{"compound": "the aqueous oxidation of the Si-Si bond of Si(OH)3-SiH3 (a cluster model of silicon) by peracetic acid", "system": "3 further explicit waters, etchant at 1 mol/L, multistep oxidation", "method": "B3LYP-D4/C-PCM", "remark": "this method missed its lab check", "rise in G at 25 °C evaluated between the same two points as the ωB97M-V barrier [kJ mol⁻¹]": 77.4}
{"compound": "Zr(CH3)Cp2 adsorbed on Si-terminated ZrSi2(021) (axes c < a < b)", "method": "rev-vdW-DF2", "sum of net atomic Bader charges over the adsorbate [e]": -0.01, "work function shift on adsorption at 1 adsorbate per 1.53 nm² [eV]": -1.29, "highest adsorbate normal-mode frequency (harmonic approximation) [cm^-1]": 3165}